Simulation summary

Compound  Space group  Case  Functional  Remark  Result
non-crystalline In-Zn oxide of metal composition In:Zn = 2:1  -  Zn atom (bonded to 4 O; 3.60 Å from the defect) at interstitial H (charge -1; as a hydroxyl; nearest metals Zn at 2.1 Å, Zn at 2.4 Å, In at 2.7 Å, In at 2.8 Å and In at 2.9 Å)  LAK on r2SCAN geometries  such values missed their lab check; a learned potential made the glass; it may ionize in a larger cell; metals trap two of the electrons, and in HSE06 such forms are almost never as stable as charge +1  C_Q(⁶⁷Zn) -22.6 MHz
perovskite BaZrO3 with 2 substitutional Bi_Ba and 1 V_Ba in 8 formula units  -  lowest-energy config. found, stress = 0, SG P4mm, pseudocubic a ≤ b ≤ c  PBEsol  the same calculation in r2SCAN+rVV10 missed its lab check; the cell is polar, so this may be a frozen ferroelectric's response  soft-mode frequency along the a axis 100 1/cm; soft-mode frequency along the b axis 100 1/cm; soft-mode frequency along the c axis 224 1/cm; fraction of the a-axis ionic permittivity due to the soft mode 0.12; fraction of the b-axis ionic permittivity due to the soft mode 0.12; proportion of the ionic dielectric response along c arising from the soft phonon 0.28
O-site F dopant in amorphous InGaZnO (In/Ga/Zn = 3/1/2)  -  site: O, original bond lengths: O–Zn 1.96 and 2.05 Å, O–In 2.11 and 2.31 Å  r²SCAN  a learned potential made the glass; not checked against measurements; one site in one model  Fermi level, counted upwards from the conduction band minimum, at which the ion takes two electrons and parts into a neutral O vacancy and a distant ion (charge +1) 1.19 eV
transition state of the gas-phase protolysis Pt(MeCp)(CH3)3 + PH3 → Pt(MeCp)(CH3)2(PH2) + CH4  -  S = 0 pathway  ωB97X-D3(BJ)  -  magnitude of the imaginary wavenumber 1021 1/cm; additional inter-reactant Pt–H bond distance 1.67 Å; MBO(Pt–H) for the additional bond between reactants 1 and 2 0.30; q_Hirshfeld (first reactant fragment) 0.07 e
the reaction cyclo[CH2CH2CH2CH2CH2CH]* → cyclo[CH2CH2CH2CH2CHCH]* + H* on Al/Ru-terminated RuAl(110)  -  -  rev-vdW-DF2  -  dTS(C-H), breaking bond 1.51 Å; magnitude of the TS imaginary frequency with the slab atoms held fixed 737 1/cm; net charge on the adsorbate at the saddle point (Bader partitioning) -0.34 e; ZPVE correction to the forward barrier height -0.09 eV
GaAlSb2  P-4m2  Ca on Ga's site, an ordered alloy, with the pure elements as reservoirs  rev-vdW-DF2 with HSE06 band edges  not checked against measurements  defect formation energy at mid-gap 0.20 eV; thermodynamically stable charge state at EF = E_VBM + Eg/2 -1 e
α-Ga2O3 (R-3c) doped with Nb on 6.25% of the Ga sites (2.6×10²¹ cm⁻³)  -  neutral dopants in a periodic supercell, undoped r2SCAN lattice parameters, without SOC  TASK on r2SCAN geometries  not checked against measurements  atom-projected weight of Nb at the conduction band edge EC 0.9 %; conduction-band-edge spin splitting ΔEc (minority − majority) 0.071 eV
single Mn atom adsorbed on Au(111)  -  -  transition-state theory on PBEsol with r2SCAN+rVV10's prefactor  the same calculation in r2SCAN+rVV10 missed its lab check on barriers  hopping rate per path in the easiest direction at 25 °C 1.1e+11 s⁻¹
4H-silicon carbide  P63mc  Re-on-Si substitution, 4H polytype, silicon k site, +2 charge state, spin-1/2, approximate point group C1  DD-PBE0 on HSE06 geometries  -  integrated spin density summed over all C sites 0.15 electrons; integrated spin density summed over all Re sites 0.67 electrons; integrated spin density summed over all Si sites 0.18 electrons
amorphous indium gallium zinc oxide with an atomic ratio of In:Ga:Zn = 2:3:1  -  O atom (neighbours Ga at 1.83 Å (which has 4 O), Ga at 1.86 Å (4 O), Ga at 1.92 Å (5 O)), pristine, quenched model 8  r²SCAN  not checked against measurements; a learned potential made the glass  initial-state O 1s core-level shift (CLS) from the mean O binding energy in the defect-free film 0.23 eV
Ti  P63/mmc  dissolved Ir  RPBE on r2SCAN geometries  the same calculation in r2SCAN missed its lab check  equilibrium activation enthalpy of interstitial diffusion, with its most stable site as the zero of energy 1.80 eV
SiClF3/HfSi(210) adsorption system (Si-terminated surface, crystal axes chosen so that b < c < a)  -  -  detailed balance with unit sticking on rev-vdW-DF2  this method missed its lab check on binding energies  log₁₀ of the desorption rate coefficient in s⁻¹ at 200 °C 11.9; log₁₀ of the desorption rate coefficient in s⁻¹ at 300 °C 12.5; log₁₀ of the desorption rate coefficient in s⁻¹ at 400 °C 12.9
zinc-blende gallium arsenide  -  defect pair of an As-on-Ga antisite defect and a Se-on-As substitution, charge state +1  r²SCAN  such values missed their lab check, which had only other elements; one k-point can split like atoms by about 0.3 eV  initial-state Ga 2p BE shift vs. the perfect crystal (avg. of 3 atoms, 3.1 Å from defect center) 0.39 eV; initial-state Ga 2p BE shift vs. the perfect crystal (avg. of 5 atoms, 4.3 Å from defect center) 0.33 eV
gaseous ZrCp(NMe2)3  -  name: (cyclopentadienyl)tris(dimethylamido)zirconium  G0W0@ωB97X-D3(BJ)//ωB97X-D3(BJ)  not checked against measurements  negative of the energy of occupied level 19 relative to vacuum, counted from the highest, degenerate levels grouped 22.4 eV; negative of the energy of occupied level 20 relative to vacuum, counted from the highest, degenerate levels grouped 26.5 eV; negative of the energy of occupied level 21 relative to vacuum, counted from the highest, degenerate levels grouped 26.6 eV; negative of the energy of occupied level 22 relative to vacuum, counted from the highest, degenerate levels grouped 26.8 eV; negative of the energy of occupied level 23 relative to vacuum, counted from the highest, degenerate levels grouped 35.7 eV
shorted thin-film capacitor of wurtzite-structured Al0.86B0.14N(0001) with N-terminated TiN(111) as top and bottom electrodes  -  8 cation monolayers, zigzag-chain minority-cation order, rs-TiN epitaxially strained to the film, single-domain state  r2SCAN+rVV10  not checked against measurements  lowest eigenvalue of the in-plane strain tensor of the electrode matched to the film (tension positive) 1.4 %; max. principal electrode strain for lattice matching to the film (tensile > 0) 1.7 %
rutile germania  -  Cu-on-Ge substitution, μ_tot(q = 0) = 3 μB, μ_tot(q = -1) = 2 μB  DD-r2SCAN  -  charge-state transition level (0/−1) referenced to the VBM 1.02 eV; charge-state transition level (0/−1) under the CBM 3.98 eV